Simulation summary

Within r2SCAN, a (010) slab of As$_3$Fe$_2$Ti$_4$ (~11 Å thick ({10-10} of the parent hexagonal lattice), outermost Ti replaced by Hf) is found to have a WF of 3.78 eV.
The (100) surface plane of InNp$_2$Rh$_2$ [P4/mbm, no. 127] (thickness t = 7.5 Å) was studied in PBEsol, where its WF equals 3.29 eV.
The (10$\bar{1}$1) surface plane of Hf$_5$N$_4$ [R$\bar{3}$m, no. 166] (thickness t = 8.2 Å) was studied in r2SCAN, where its WF equals 3.91 eV.
The (10$\bar{1}$0) surface plane of Ge$_2$La$_3$PdSn$_3$ [P$\bar{6}$2m, no. 189] (thickness t = 13.2 Å) was studied in BEEF-vdW, where its WF equals 2.89 eV.
The (0001) surface plane of RhRu [P$\bar{3}$m1, no. 164] (thickness t = 17.1 Å) was studied in HSE06, where its WF equals 5.00 eV.
Within r²SCAN+D3(BJ), the (100) surface plane of BaCu$_2$P$_2$ [P4/nmm, no. 129] (thickness t = 6.3 Å) is found to have a WF of 3.71 eV.
The (10-10) surface of La3RhAl3Sn2 [P-62m] (6.4 Å film) was studied in r2SCAN, where its WF equals 3.38 eV.
Within HSE06, the (110) surface plane of AuGeLa$_2$ [P4/mmm, no. 123] (thickness t = 7.7 Å) is found to have a WF of 3.44 eV.
Within HSE06, the (001) surface plane of Ag$_2$O$_4$P [Fddd, no. 70] (thickness t = 14.8 Å) is found to have a WF of 7.97 eV.
The (101) surface plane of C$_2$HfTa [P4/nmm, no. 129] (thickness t = 9.0 Å) was studied in HSE06, where its WF equals 4.27 eV.
A (010) slab of Al$_4$IrRh (≈7-Å-thick layer with the outermost Al substituted by Pt, indices in the ordered crystal's lattice basis) was studied in HSE06, where its WF equals 5.22 eV.
Within r2SCAN, the (11$\bar{2}$0) surface plane of CaRh$_4$Sn$_2$Y [P$\bar{6}$m2, no. 187] (thickness t = 8.9 Å) is found to have a WF of 3.94 eV.
The (100) surface plane of CoGeV [Pnma, no. 62] (thickness t = 14.9 Å) was studied in BEEF-vdW, where its WF equals 4.18 eV.
A (010) slab of Ga$_2$Nb$_3$Ti (~13 Å thick, indexed on the ordered crystal's axes) was studied in HSE06, where its WF equals 4.34 eV.
Within HSE06, the (11$\bar{2}$0) surface plane of Al$_3$Cu$_4$ [R3m, no. 160] (thickness t = 4.1 Å) is found to have a WF of 4.36 eV.
Within r2SCAN, the (100) surface plane of CuHfSi$_2$ [P4/nmm, no. 129] (thickness t = 5.5 Å) is found to have a WF of 4.42 eV.
The (11$\bar{2}$0) surface plane of CGaHfTa [P$\bar{3}$m1, no. 164] (thickness t = 7.9 Å) was studied in r2SCAN, where its WF equals 3.45 eV.
Within r2SCAN, the (110) surface plane of Pd$_4$Zn$_5$Zr [P4/mmm, no. 123] (thickness t = 8.7 Å) is found to have a WF of 4.47 eV.
Within PBEsol, the (100) surface plane of Ge$_2$Ir$_2$Nd [P4/nmm, no. 129] (thickness t = 4.2 Å) is found to have a WF of 4.22 eV.
Within HSE06, the (11$\bar{2}$0) surface plane of HfIn$_2$Pd$_4$Zr [P$\bar{6}$m2, no. 187] (thickness t = 4.5 Å) is found to have a WF of 4.43 eV.
Within WC, the (110) surface plane of Pt$_3$RhV$_2$ [Pmm2, no. 25] (thickness t = 4.4 Å) is found to have a WF of 5.05 eV.
The (010) surface plane of Al$_4$CoCu$_5$ [C2/m, no. 12] (thickness t = 7.9 Å) was studied in HSE06 (remark: doubtful), where its WF equals 4.68 eV.
The (100) surface plane of Al$_4$CoNi$_2$ [C2/m, no. 12] (thickness t = 13.1 Å) was studied in WC (remark: doubtful: the k-mesh, or the interpolation on it, may be too coarse), where its WF equals 4.08 eV.
Within r2SCAN, a (110) film of IrCoCuAl (about 8 Å thick, with Ga for the outermost Al) is found to have a WF of 4.87 eV.